Calculated properties

Compound, Symmetry, System, Functional, Electron effective mass m* [mₑ]
ordered Mg0.25Zn0.75O, "Cc, monoclinic", -3% (001) biaxial strain, PBEsol, 0.21